According to PBEsol, a neutral Al vacancy (4-fold site) in Sr2AuZn4Al3 (P-4m2) (40-atom cell, from the pure elements) has a formation energy of 1.30 eV.
According to r2SCAN, rutile-type silica has a lattice constant a of 4.183 Å and a lattice constant c of 2.673 Å. Experimentally, SiO2 (P42/mnm) has a = 4.18, c = 2.65 Å (stishovite, 298 K).
According to vdW-DF-cx, the neutral I_{Ge} defect in Cs2GeI4 (I4/mmm) (periodic cell with 35 atoms) (remark: doubtful: the moment doesn't fit the electron count, so bands are partly filled on this k-mesh) has a calculated widest gap near the Fermi level of 1.734 eV and a calculated gap between filled and empty levels of 0.000 eV.
At the r2SCAN level, Cd8S5SeTe2 (Pmm2) shows a lattice constant a of 4.321 Å, a lattice constant b of 8.641 Å and a lattice constant c of 12.02 Å.
According to r2SCAN, the Rh2Co(10-10) surface (P-3m1) (4.6 Å thin film) has a net magnetic moment of 1.40 μB/atom.
At the PBEsol level, the CoNiB(010) surface (Fdd2) (9.2 Å thin film) shows a mean distance to the nearest neighbour of 1.934 Å, a distance between the film's outermost nuclei of 7.958 Å and a shortest distance between two atoms of 1.890 Å.
At the rev-vdW-DF2 level, Ti2PtS4Se2 (Cm) (remark: doubtful: the gap is so narrow that the bands may be inverted) shows a hole mass (harmonic mean over directions) of 0.532 m_e.
According to PBEsol, Mn2ZnC (R3m) has a longitudinal speed of sound in a polycrystal of 6.167 km/s, a transverse speed of sound in a polycrystal of 3.461 km/s and an elastic Debye temperature of 521.9 K.
According to HSE03, CoPt2 (I4/mmm) has a calculated band gap of 0.00 eV.
At the rev-vdW-DF2 level, the Ag_{Ti} defect in B2 TiRu (Pm-3m) (1 of 16 replaced) (remark: doubtful: it includes the strain energy of another functional's geometry) shows a substitution energy of 2.79 eV.
According to optB88-vdW, lacunar spinel Mo4GaS8 (F-43m) (remark: doubtful: the smearing may have much effect on the result) has a largest spin moment on one atom of 0.002 μB.
At the PBEsol level, SrLa4Ag5 (P4/mmm) (remark: without LO-TO splitting) shows a highest zone-center phonon frequency of 115 cm-1.
At the rev-vdW-DF2 level, the cesium dibromoiodide(11-20) surface (R-3m) (6.4 Å thin film) shows an electron affinity of 4.34 eV.
According to PBEsol, a neutral Ga-on-Cu antisite (site 1 of 2) in ZrCu6Ga6 (C2/m) (26-atom cell) has a density of states within about 0.4 eV of the Fermi level of 0.242 states/eV per atom.
At the HSE06 level, the neutral Vac_{N} defect (5-fold site) in Ca2VN3 (Cmc21) (periodic cell with 36 atoms) shows a calculated gap between filled and empty levels of 1.661 eV, a net spin moment of the cell of 1 μB and a largest spin moment on one atom of 0.822 μB.
According to SevenNet-0 (machine-learned potential), the Al_{Ti} defect in delta′-dititanium nitride (I41/amd) (1 of 20 replaced) has a substitution energy of 1.36 eV.